Calculations on the reaction Si-H* + Co(iPr-amd)2 → Si-Co(iPr-amd)* + HiPr-amd (ligand exchange on a hydrogen-ended surface; iPr-amd = N,N'-diisopropylacetamidinato) on Si(100)-(2×1), with one H on each dimer atom (1.18 nm² cell) with r²SCAN+rVV10 (remark: not checked against measurements; crowded by its periodic images) yield an activation energy with respect to the adsorbed reactant of 0.62 eV and an energy barrier of the reverse surface reaction, from adsorbed products of 0.86 eV.

Calculations on Ti on Zr's site in monoclinic ZrO2 (P21/c) (net spin 1 μB at charge -1 and 2 μB at charge -2) with HISS (remark: such barriers missed their lab check, and real ones can be far lower) yield a classical electron capture barrier at charge -1 from the configuration coordinate diagram of 0.08 eV and a ΔEb for e⁻ capture (Marcus), initial charge state -1 of 0.08 eV.

Calculations on the Mn_Li defect in ferroelectric lithium niobate with r²SCAN (remark: this charge state isn't settled) yield a nearest-neighbour Mn–O distance, charge state +3 of 1.90 angstrom, a Δr(Mn) from the lattice site, q = +3 of 0.20 angstrom, a nearest-neighbour Mn–O distance, charge state +2 of 1.93 angstrom, a Δr(Mn) from the lattice site, q = +2 of 0.13 angstrom, a nearest-neighbour Mn–O distance, charge state +1 of 2.05 angstrom and a Δr(Mn) from the lattice site, q = +1 of 0.03 angstrom.

Calculations on Si3H8* ⟶ SiH3SiHSiH3* + H* on a 7.6 nm⁻² Si-precovered, Si-terminated IrSi(011) surface (b < a < c) (1.57 nm² cell) with harmonic transition-state theory on rev-vdW-DF2 (remark: this method missed its lab check on clean surfaces' barriers) yield a log10 kf(200 °C) in s⁻¹ of 11.1, a log10 kf(300 °C) in s⁻¹ of 11.2, a log10 kf(400 °C) in s⁻¹ of 11.3, a log₁₀(k_−1/s⁻¹), reverse step, per site with θ = 1 for each reacting adsorbate, T = 300 °C of 2.1 and a log10 of the reactive uptake coefficient per gas-surface collision at T = 300 °C of -0.7.

Calculations on the reaction Ir(MeCp)(cod)* + O* → Ir(cyclo[C(CH2)CHCHCHCH])(cod)* + OH* on Ir(211) precovered with 7.7 O per nm² (1.82 nm² cell, cod: 1,5-cyclooctadiene) with r²SCAN+rVV10//rev-vdW-DF2 (remark: the same calculation in rev-vdW-DF2 missed its lab check on clean surfaces' barriers; an adsorbed state may be short-lived) yield a transition-state energy relative to the separately adsorbed reactants of 1.25 eV.

Calculations on Rh(acac)(CO)2_ad → Rh(CH3C(O)CHC(CH2)O)(CO)2_ad + H_ad on rhodium (111) bearing 3.8 preadsorbed CO per nm² (1.57 nm² cell, acac: acetylacetonate) with RPBE//rev-vdW-DF2 yield an activation energy from the adsorbed reactant of 0.50 eV, a transition-state energy relative to the gas-phase reactant of -0.05 eV and a transition-state destabilization relative to the clean surface, both energies referenced to the gas (positive = less stable) of 0.20 eV.

With rev-vdW-DF2, we obtain for SiH2CH3 adsorbate on tetragonal WSi2(112) (Si termination) precovered with N(CH3)2 at 4.0 nm⁻² (1.24 nm² cell) a Bader charge on the adsorbate (net) of -0.01 e, an adsorption-induced work function change of 0.02 eV and a maximum harmonic vibrational wavenumber of the adsorbate of 3040 1/cm.

Calculations on the V_Si-Mg_Si complex in 4H-silicon carbide (on the quasi-cubic site of Si and the quasi-cubic site of Si, net spin 0 μB at charge 0 and 1 μB at charge -1, in a metastable form at charge 0) with r²SCAN (remark: the same atoms are lower as another defect; may be a broken-symmetry spin state; such values missed their lab check) yield a lattice relaxation energy in charge state 0, starting from the relaxed structure of charge state -1 of 0.19 eV, a S (q = 0, from the q = -1 geometry) of 2.9, an effective mode energy in charge state 0, one-dimensional 0/-1 configuration coordinate of 45 meV, a lattice relaxation energy in charge state -1, starting from the relaxed structure of charge state 0 of 0.27 eV, a S (q = -1, from the q = 0 geometry) of 4.1 and an effective mode energy in charge state -1, one-dimensional 0/-1 configuration coordinate of 56 meV.

Calculations on the Li_i-Li_Ga complex in hexagonal gallium nitride (charge 0, spin 1/2, about Cs symmetry, nucleus: Li with 4 N at 1.85 to 2.29 Å, 1 Li at 2.03 Å and 3 Ga at 2.47 to 2.58 Å, part of the defect, 3.11 Å from the atom with the most spin) with DD-PBE0 on HSE06 geometries yield an isotropic hyperfine constant a(⁷Li) of 3.54 MHz, a dipolar HFCC A_dip of ⁷Li (A∥ = A_iso + 2A_dip) of 0.65 MHz, a ⁷Li quadrupolar coupling constant CQ of -0.41 MHz and a Voronoi atomic spin population ρ of -0.001 electrons.

Calculations on Si(GeH3)2(OH)–GeH3 + H3O⁺(aq) (Si–Ge acid hydrolysis, SiGe cluster model) (3 further explicit waters, etchant at 1 mol/L, direct path with no adduct) with ωB97M-V/SMD//B3LYP-D4 (remark: this method missed its lab check; probably too high, as the hydronium must stay beside the bond; ωB97M-V's barriers for Ge and SiGe are far above those from measured etch rates) yield a gas-phase electronic energy component of the Gibbs free energy of activation at 25 °C of 239.5 kJ/mol, a solvation part of ΔG_act (continuum model, T = 25 °C) of -172.1 kJ/mol, a zero-point energy contribution to the Gibbs free energy of activation at 25 °C of 9.2 kJ/mol, a thermal enthalpy contribution to the Gibbs free energy of activation at 25 °C of -6.8 kJ/mol and a ΔG‡ − ΔH‡ at 25 °C (entropic term, −TΔS‡) of 69.1 kJ/mol.

With transition-state theory on r²SCAN+rVV10, we obtain for the reaction SH* → S* + H* (decomposition of an adsorbed fragment; the group's H moves to a surface Si atom that is two bonds from its site) at the two atoms of one dimer (Si-SH and Si-H) on Si0.5Ge0.5(001)-(2×1) at the Si in-plane lattice parameter (ε = −2.0%), otherwise clean (2.36 nm² cell) (remark: this method missed its lab check on barriers; one random arrangement of the alloy; the reference surface relaxed to a lower form) a log10 k (k in s⁻¹) at 400 °C of 8.2, a log10 k (k in s⁻¹) at 600 °C of 9.2, a log10 k (k in s⁻¹) at 800 °C of 9.8 and a log10 k (k in s⁻¹) at 1000 °C of 10.2.

Calculations on a surface Hf atom (bonded to 5 O and N, and to F of the adsorbate; 1.3 Å below the adsorbate-free surface's top heavy atom) beside intact adsorbed SiF4 on aminated monoclinic HfO2(001), with 3.8 bridging NH2 and 3.8 bridging OH per nm² (coverage 0.95 per nm²) with HSE06 ΔSCF on r²SCAN+rVV10 geometries (remark: its lab check passed, but had no case like this; the surface is metastable, as it has a lower form; its calibration, in a metal, may not carry over; less sure for a transition metal in a compound) yield a binding energy Eb of the hafnium 4f7/2 level with respect to the vacuum level of the surface without adsorbates (calibrated to one measured line) of 21.00 eV.